DFT results

| Formula | Space group | Case | Theory | Remark | Result |
|---|---|---|---|---|---|
| In2AlAs2Sb | P3m1 | (11-20) surface, 4.3 Å film | PBEsol | - | VBM depth below vacuum 5.20 eV |
| SnSSe | P3m1 | sheet, 1 layer | LDA | doubtful | VBM depth below vacuum 6.19 eV |
| Cu<sub>5</sub>Lu | No. 119 | neutral lutetium vacancy, (001) biaxial strain ε = -2%, 24-atom cell, Cu-rich limit | WC | doubtful: it includes the strain energy of another functional's geometry | ΔE<sub>f</sub> 2.30 eV |
| AuW<sub>3</sub> | No. 225 | - | PBE | doubtful: the cell and its end members may not have kept one structure | ΔE<sub>mix</sub> vs. Im-3m W and Im-3m Au 549.9 meV atom⁻¹ |